Calculated properties

GGA-PBE run on In3AlGa2P2As4 in C222, #21 finished: density = 4.743 g/cm³, mean distance to the nearest neighbour = 2.502 Å, lattice constant a = 5.868 Å, lattice constant b = 17.62 Å, lattice constant c = 5.908 Å, mean distance from Ga to its 4 nearest neighbours = 2.471 Å
r²SCAN run on Cd3TeSe2 in Cmc21 finished: density = 5.574 g/cm³, mean distance to the nearest neighbour = 2.688 Å, lattice constant a = 4.439 Å, lattice constant b = 23.06 Å, lattice constant c = 7.247 Å, mean distance from Te to its 4 nearest neighbours = 2.812 Å